Simulation summary

Q: What does HSE06 on r2SCAN geometries give for an O atom (bonded to 4 In; to 3 In without the defect; 2.76 Å from the defect) at interstitial H (charge -1; as H on metal; nearest metals In at 1.8 Å, In at 2.2 Å, In at 2.5 Å, In at 3.0 Å and In at 3.2 Å) in amorphous indium gallium oxide with an atomic In:Ga ratio of 2:1 (remark: such values missed their lab check; a learned potential made the glass; usually not the lowest form at this charge; includes a lasting rearrangement of the glass)?
A: The ¹⁷O quadrupolar coupling constant C_Q is 4.13 MHz.

Q: What does harmonic transition-state theory on RPBE//rev-vdW-DF2 give for Br atom transfer from adsorbed SiHBr₂ to the Si-terminated TaSi₂(101̄2) surface, leaving SiHBr* (remark: no saddle was found on the path)?
A: The log10 of the forward rate coefficient in s⁻¹ at 200 °C is 11.4, the log10 of the forward rate coefficient in s⁻¹ at 300 °C is 11.8 and the log10 of the forward rate coefficient in s⁻¹ at 400 °C is 12.1.

Task: estimate the B3LYP-D4/C-PCM result for the second intermediate in the aqueous oxidation of the Si-Si bond of Si(OH)3-SiH2OH (a cluster model of silicon) by HO2⁻ (3 further explicit waters, etchant at 1 mol/L, multistep oxidation; at this point: adduct).
Answer: internuclear distance of the scissile Si–Si bond to the leaving group 2.365 Å

Task: estimate the DLPNO-CCSD(T)/CBS//B3LYP-D4 plus ωB97M-V/SMD solvation result for Ge–H bond cleavage in Ge(OH)₃-H by F⁻ in aqueous solution (extra explicit waters: 3, etchant: 1 M, mechanism: associative) (remark: this method missed its lab check; ωB97M-V's barriers for Ge and SiGe are far above those from measured etch rates).
Answer: overall free-energy barrier ΔG‡ (25 °C, largest climb from the reactants or any earlier minimum) 160.1 kJ mol⁻¹ and log10 of the reaction rate per bond in 1/s from the Eyring equation at 25 °C with 1 M etchant -15.3

Q: What does r2SCAN+rVV10 with PBEsol's Born charges and ε∞ give for rutile TiO₂ codoped with 1 Mg_Ti and 2 Ta_Ti per 16 f.u. (lowest-energy config. found, zero-stress cell, s.g. Cm, ideal-rutile axes a ≤ b, monodomain, const. strain, 0 K) (remark: this method missed its lab check; the rutile cell can't hold a distortion that may lower it; a very soft mode makes the permittivity uncertain along one axis; functionals disagree on how polar it is; the cell is polar, so this may be a frozen ferroelectric's response; undoped rutile TiO2 comes out much too soft)?
A: The Tr(ε_static)/3 is 280, the εa(0) is 166, the static dielectric constant along b is 166 and the static relative permittivity along the c axis is 510.

Task: estimate the HSE06 result for Cᵢ in beta-Si₃N₄ (N↑ − N↓ equivalent to 1 μB at q = -3 and 0 μB at q = -4, higher-lying local minimum at q = -3) (remark: one charge is never the lowest (negative U); the same atoms are lower as another defect; an unsure charge correction; such values missed their lab check).
Answer: energy released on relaxing charge state -3 from the equilibrium geometry of charge state -4 to its own 1.26 eV, SHR in charge state -3, from the geometry of charge state -4 17, effective harmonic phonon energy of the q = -3 potential energy curve in the -3/-4 configuration coordinate diagram 66 meV, energy released on relaxing charge state -4 from the equilibrium geometry of charge state -3 to its own 1.52 eV, SHR in charge state -4, from the geometry of charge state -3 18 and effective harmonic phonon energy of the q = -4 potential energy curve in the -3/-4 configuration coordinate diagram 81 meV

Task: estimate the r2SCAN+rVV10 result for the reaction OH* + BuNH2 → C4H10N* + H2O (BuNH2 = butylamine) on amorphous SiO₂ with 4.1×10¹⁴ OH/cm² (1.45 nm² surface unit cell) (remark: this method missed its lab check on barriers; a lower path may exist; one patch of a glass that a learned potential made; the slab has a lower form).
Answer: activation energy Ea referenced to the adsorbed state 1.67 eV and transition-state energy relative to the separated reactants 0.35 eV

Task: estimate the scalar-relativistic PBE0 result for a free pair of neutral cobalt and iridium atoms (energies in the center-of-mass system, collision at zero impact parameter, lowest state found) (remark: not checked against measurements).
Answer: minimum approach distance at an energy of 300 eV 0.856 Å, minimum approach distance at an energy of 1000 eV 0.648 Å and minimum approach distance at an energy of 3000 eV 0.4732 Å

Task: estimate the r2SCAN+rVV10 result for the ligand transfer F* + Al(CH3)3 → CH3* + AlF(CH3)2, which hands CH3 to a top Hf atom (originally bonded to 5 F and 3 O) on fluorinated (1̄11)-oriented slab of monoclinic HfO₂ with 18.3 × 10¹⁴ fluorine atoms per cm² (surface unit cell of 1.31 nm²) (remark: the starting site has a lower form; the surface is metastable, as it has a lower form).
Answer: d_C-Hf (new bond, product) 2.19 Å

Task: estimate the r2SCAN+rVV10 result for Nb dopant on the Zr site at the 180° (010) domain wall in orthorhombic Pca2_1 ZrO₂ (locally Pbca wall with tetragonal-mode reversal but no polar-layer shift, one q = +1 defect per 54 Å² of wall, located at (0, 0, 0) in the non-polar parent cell) (remark: not checked against measurements; uncorrected for its images' field, which can attract the wall).
Answer: trapping energy of the defect at the domain wall, positive if attractive -0.006 eV and abs(ΔE) between the two domains 0.001 eV

Task: estimate the PBE0-D3(BJ)//ωB97X-D3(BJ) result for the gas-phase dissociation SiMeEt → SiEt + CH3 (remark: not checked against measurements).
Answer: ΔE_diss(0 K) 3.06 eV

Task: estimate the rev-vdW-DF2 result for CH₂CHCCH₂* + O* → CH₂CHCCH* + OH* on Ir(211) (remark: this method missed its lab check; a much lower path may exist).
Answer: transition-state energy relative to the separately adsorbed reactants 1.69 eV

Q: What does HSE06 (relaxed in HSE06) give for amorphous indium gallium oxide (1:5 In:Ga) with one O replaced by Cl (in place of an O atom that had three Ga neighbors at 1.87, 1.91 and 1.92 Å, Fermi level at the bottom of the conduction band, with 1/2 Cl₂ and 1/2 O₂ as references) (remark: a learned potential made the glass; not checked against measurements; one site in one model)?
A: The formation energy at charge +1 is 2.38 eV and the formation energy at charge -1 is 4.16 eV.

Q: What does B2GP-PLYP-D3(BJ)//ωB97X-D3(BJ) give for the gas-phase dissociative ionization e⁻ + HfCp2(NH2)2 → HfCp(NH2)2 + Cp⁺ + 2 e⁻ (remark: not checked against measurements)?
A: The thermochemical onset at 0 K is 12.33 eV.

Q: What does r2SCAN give for an O atom (bonded to 2 In and 2 Zn; 3.94 Å from the defect) at interstitial H (charge +1; as a hydroxyl; nearest metals Ga at 2.3 Å, In at 2.5 Å, In at 2.8 Å, In at 3.1 Å and Zn at 3.2 Å) in amorphous InGaZnO4 (cooled at 3 K/ps) (remark: not checked against measurements; a learned potential made the glass; without the cell's charged background, about 0.2 eV higher per unit of positive charge; with the core hole its sign may differ)?
A: The O 1s BE shift (initial state only) vs. mean O BE of the defect-free film is 0.34 eV and the initial-state oxygen 1s core-electron binding energy minus that of the same atom without the defect is 0.01 eV.

Task: estimate the transition-state theory on PBE0-D3(BJ) result for the gas-phase reaction V(NHtBu)4 → V(NH2)(NHtBu)3 + Me2C=CH2 (remark: not checked against measurements).
Answer: log10(k∞/s⁻¹) at 200 °C -17.4, log10(k∞/s⁻¹) at 300 °C -12.0 and log10(k∞/s⁻¹) at 400 °C -8.2

Task: estimate the r2SCAN+rVV10 result for a single P atom on a freestanding h-BN monolayer with one N vacancy (the relaxed defect's two sides differ, and one is called the upper, where it lands from above).
Answer: height above the sheet's mid-plane 1.29 Å, Bader net charge Q_P -0.47 e, magnetic moment in the PAW sphere of P 0.00 μB, distance from the guest P to the nearest B atom in the sheet 1.88 Å, maximum atomic displacement Δr_max within the membrane 1.07 Å and total magnetization 0.00 μB

Task: estimate the HSE06 ΔSCF result for a Ga atom (bonded to 3 O at 1.80 to 1.83 Å and 1 F at 1.86 Å; bonded to the added F; 3.6 Å into the amorphous InGaZnO4 from the interface) at an O vacancy with added 2 F (charge 0; 2.9 Å into the amorphous InGaZnO4 from the interface) in a stack of amorphous SiO₂ on an amorphous InGaZnO₄ substrate (structural model 2) (remark: atoms' shifts narrowly missed their lab check; one small model of the interface; includes a wider rearrangement of the stack).
Answer: ΔEB(Ga 2p) relative to the same atom in the defect-free system 0.48 eV

Q: What does transition-state theory on ωB97M(2)//PBE0-D3(BJ) give for the gas-phase reaction SeH(vinyl) → SeH2 + C2H2 (remark: not checked against measurements)?
A: The log10(k∞/s⁻¹) at 200 °C is -23.3, the log10(k∞/s⁻¹) at 300 °C is -16.7 and the log10(k∞/s⁻¹) at 400 °C is -12.0.

Task: estimate the PBE0-D3(BJ) on r2SCAN+rVV10 geometries result for the reaction Si-O + H2O → Si-OH + H-O of one molecule with one Si-O bond in amorphous phase of Si₂N₂O (scissile bond of 1.63 Å chosen to give a low-energy transition structure, attacked Si center bearing 3 O and 1 N, departing O 2-fold coordinated by Si with a bond angle of 122°) (remark: not checked against measurements; a learned potential made the glass).
Answer: reactant complex energy with respect to the isolated molecule and the empty glass -0.58 eV

Task: estimate the optB88-vdW//rev-vdW-DF2 result for CH₃NH(ads) → CH₂NH(ads) + H(ads) on Si-terminated IrSi(011) (axes b < a < c) (remark: not checked against measurements).
Answer: ΔEr (each adsorbed species calculated separately) 0.55 eV

Task: estimate the r2SCAN+rVV10 result for hydroxylated wurtzite ZnO(0001) with 5.6 bridging OH per nm², after adsorbing 0.9 HCl per nm² (surface unit cell of 1.08 nm²) (remark: a rebuilt layer, which a real surface needn't reach; from a provisional projection; the polar slab has an unscreened field).
Answer: mean ICOHP per Cl–Zn bond, added Cl with 3 Zn neighbours -0.93 eV and mean BO(Cl–Zn) by ICOBI, added Cl bonded to 3 Zn 0.15

Task: estimate the RPBE result for Cl at the Σ5 (001) twist grain boundary in fcc Cu (one solute per 0.64 nm² of boundary area) (remark: only its sign in r2SCAN was checked against measurements).
Answer: Δ(2γ_int) per solute atom in the Rice-Wang model, solute in the as-cleaved position (negative = embrittling) -2.54 eV

Task: estimate the HSE06 on r2SCAN geometries result for an O atom (bonded to 2 Ga and 1 Zn; 2.84 Å from the defect) at interstitial H (charge -1; as a hydroxyl; nearest metals Ga at 2.3 Å, Ga at 2.5 Å, Ga at 2.6 Å, Zn at 3.1 Å and Zn at 3.1 Å) in amorphous gallium zinc oxide with an atomic Ga:Zn ratio of 1:2 (remark: such values missed their lab check; a learned potential made the glass; metals trap two of the electrons, and in HSE06 such forms are almost never as stable as charge +1; the sign means little, as η is near 1).
Answer: ¹⁷O quadrupolar coupling constant C_Q 4.36 MHz

Task: estimate the dielectric-dependent range-separated hybrid r2SCAN result for an adatom of Sb on free-standing monolayer 1T-SnS2 (remark: depends on the cell's size; such values missed their lab check).
Answer: (+/0) donor level above the valence band 2.62 eV, (+/0) donor level below the conduction band 0.96 eV and vacuum-aligned ε(+1/0) -5.40 eV

Task: estimate the transition-state theory on r2SCAN+rVV10 result for aniline adsorbed on clean (0001) facet of Co (0.84 nm² surface unit cell).
Answer: Arrhenius activation energy of molecular desorption at 250 °C 2.07 eV, log₁₀ of the Arrhenius prefactor for desorption of the intact molecule, in s⁻¹, at 250 °C 18.7, decadic logarithm of the molecular desorption rate constant in s⁻¹ at 150 °C -6.0, decadic logarithm of the molecular desorption rate constant in s⁻¹ at 250 °C -1.2, decadic logarithm of the molecular desorption rate constant in s⁻¹ at 350 °C 2.0 and decadic logarithm of the molecular desorption rate constant in s⁻¹ at 450 °C 4.2

Task: estimate the RPBE//rev-vdW-DF2 result for surface-bound (CH₃)₃CN on the (110) facet of tungsten (1.78 nm² surface supercell) (remark: not checked against measurements).
Answer: integral formation energy per adsorbate at 3.9 nm⁻² coverage, vs. CH₄(g), NH₃(g) and H₂(g) 3.50 eV

Q: What does RPBE give for the Σ29 (520)[001] symmetric tilt grain boundary in bcc Ta (remark: the same calculation in r2SCAN missed its lab check)?
A: The specific grain boundary energy is 1.507 J m-2.

Task: estimate the scalar-relativistic r2SCAN result for a free pair of neutral beryllium and silver atoms (spin-polarized (unrestricted), lowest state found).
Answer: S² expectation value at an internuclear distance of 1.5 Å 0.77, S² expectation value at an internuclear distance of 1.6 Å 0.77, S² expectation value at an internuclear distance of 1.8 Å 0.77 and S² expectation value at an internuclear distance of 2 Å 0.77

Task: estimate the optB88-vdW//rev-vdW-DF2 result for CH₃N(CH₂)CH₂CN(CH₃)CH₃* + O* → CH₃N(CH)CH₂CN(CH₃)CH₃* + OH* on Ni(111) (remark: not checked against measurements).
Answer: ΔEr (each adsorbed species calculated separately) 0.34 eV

Task: estimate the PBEsol result for tantalum cluster (n = 6) on a bare TiN(111) substrate with an titanium-terminated surface (lowest total energy among the structures sampled, no cluster-surface reaction) (remark: the same calculation in r2SCAN+rVV10 missed its lab check; includes a change of the slab's own moment; a larger cell may hold a lower, longer shape; the slab's magnetism may be an artefact).
Answer: energy released per atom when isolated adatoms aggregate into the cluster (positive if exothermic) 1.35 eV and binding energy of one atom to the rest of the adsorbed cluster, relative to an isolated adatom (positive if bound) 1.88 eV

Q: What does r2SCAN-D4//ωB97X-D3(BJ) give for the gas-phase dissociation Si(SiMe3)F3 → Si(SiMe3)F2 + F (remark: not checked against measurements)?
A: The ΔE_diss(0 K) is 6.70 eV.